First-principles data

monoclinic B₄C (tetraboron carbide) (Cm, no. 8), Cl-for-C substitution, on the 2a site with 4 B neighbours at a mean 1.56 Å by r2SCAN -> distance from the Cl atom to its nearest neighbour, B (charge +3) 1.77 Å, displacement of the Cl atom from the lattice site (charge +3) 0.11 Å, distance from the Cl atom to its nearest neighbour, B (charge +2) 1.82 Å, displacement of the Cl atom from the lattice site (charge +2) 0.19 Å, distance from the Cl atom to its nearest neighbour, B (charge +1) 1.83 Å, displacement of the Cl atom from the lattice site (charge +1) 0.22 Å
c-boron monoarsenide, Cl interstitial defect by r2SCAN -> distance from the Cl atom to its nearest neighbour, B (charge +1) 1.72 Å, distance from the Cl atom to its nearest neighbour, B (charge -1) 1.79 Å